Calculated properties

crystal; space group; case; functional; remark; result
ZnTi(SO4)3; R3c; holes; r2SCAN+SOC; The holes are so heavy that they may hop rather than move in bands, which the calculation assumes; "Seebeck coefficient at 300 K (doping 1e+18 per cm³) 817 μV/K; Seebeck coefficient at 300 K (doping 1e+19 per cm³) 619 μV/K; Seebeck coefficient at 300 K (doping 1e+20 per cm³) 420 μV/K; Seebeck coefficient at 300 K (doping 1e+21 per cm³) 219 μV/K"
Al1 B1 Mg1 O4; Pnma, #62; free holes; r2SCAN+SOC; -; "highest power factor over relaxation time (300 K) 13 ×10¹⁰ W/(m K² s); highest power factor over relaxation time (600 K) 22 ×10¹⁰ W/(m K² s); highest power factor over relaxation time (900 K) 25 ×10¹⁰ W/(m K² s)"
Tl2HgGeTe4; I-42m; electrons; HSE06+SOC; -; "highest power factor over relaxation time (with a coefficient of at least 100 microvolt per K, 300 K) 6.1 ×10¹⁰ W/(m K² s); highest power factor over relaxation time (with a coefficient of at least 100 microvolt per K, 600 K) 24 ×10¹⁰ W/(m K² s)"
Ca4 S1 Se3; P4/mmm, #123; at 600 K; r2SCAN+rVV10; -; "frequency below which heat is carried (50%) 72 cm-1; frequency below which heat is carried (90%) 132 cm-1"
stannite-type Cu2MgSnS4; -; -; r2SCAN+SOC; The undoped crystal's own electrons and holes change the coefficient by 10 μV/K or more up to 10¹⁸ per cm³ at 600 K and up to 10¹⁹ at 900 K, and the second set's often at heavier doping and lower temperature too. Those values, of which some even have their sign reversed, hang on the gap, and on giving electrons and holes the same relaxation time. r2SCAN usually makes a gap too narrow. HSE06 gives these bands a gap of 1.47 eV; "undoped carriers of each sign (300 K) 8.4e+13 per cm³; undoped carriers of each sign (600 K) 1.1e+17 per cm³; undoped carriers of each sign (900 K) 1.7e+18 per cm³"
As2 Cu5 O10; P-1, #2; at 300 K; r²SCAN; -; "lattice thermal conductivity within one 100 nm grain (a) 2.4 W/(m K); lattice thermal conductivity within one 100 nm grain (b) 1.9 W/(m K); lattice thermal conductivity within one 100 nm grain (c) 1.8 W/(m K)"
H4 Mg1 N12 P6; Cmce, #64; -; r²SCAN; -; highest polar longitudinal frequency 3394 cm-1
Ga1 In1 Se2 Te2 Zn1; P1, #1; -; r2SCAN+rVV10 and r2SCAN; -; "largest shear thickness coupling k2 1.1 %; largest clamped film e31f 0.17 C/m²; largest harvesting figure 0.3 GPa"
S1 Te1 Zn2; Cm, #8; at 600 K; r²SCAN; -; "median free path (heat carriers) 71 nm; median speed (heat carriers) 2.1 km/s; median lifetime (heat carriers) 30 ps"
GdMnGe2O7; Cmme; -; r2SCAN+U; -; isochoric specific heat at 298 K 0.428 J/(g K)
Li2SeO4; R-3; at 300 K; r²SCAN; -; "cubic forces at classical thermal displacements percent of harmonic 17; four phonon percent of heat carrying phonons scattering 17; tunnelling percent of conductivity 13"
langasite-type Sr3Fe3SbSi2O14; -; -; r2SCAN+U and HSE06; -; "strongest infrared line 852 cm-1; strongest infrared line's intensity 2755 km/mol; total infrared intensity 16616 km/mol; highest polar longitudinal frequency 1016 cm-1"
C1 Dy3 In1; Pm-3m, #221; free holes; HSE; -; "highest power factor over relaxation time (300 K) 9.5 ×10¹⁰ W/(m K² s); highest power factor over relaxation time (600 K) 27 ×10¹⁰ W/(m K² s); highest power factor over relaxation time (900 K) 39 ×10¹⁰ W/(m K² s)"
Al2Te5; I4/m; -; r2SCAN+rVV10 and r2SCAN; -; "electron Frohlich coupling 0.908; electron polaron binding 20 meV; mean longitudinal polar phonon 22 meV"
In3 Mg1 Sr1; I-4m2, #119; -; r²SCAN; -; "rms displacement at 298 K (Sr, c) 0.140 Å; rms displacement at 298 K (Sr, perpendicular to c) 0.116 Å; rms displacement at 298 K (Mg, c) 0.122 Å; rms displacement at 298 K (Mg, perpendicular to c) 0.128 Å; rms displacement at 298 K (In, c) 0.104 Å; rms displacement at 298 K (In, perpendicular to c) 0.121 Å"
Co1 O10 P2 V2; P21/c, #14; -; r2SCAN+U; -; "rms displacement along one axis at 0 K (Co) 0.041 Å; rms displacement along one axis at 0 K (V) 0.037 Å; rms displacement along one axis at 0 K (P) 0.038 Å; rms displacement along one axis at 0 K (O) 0.057 Å"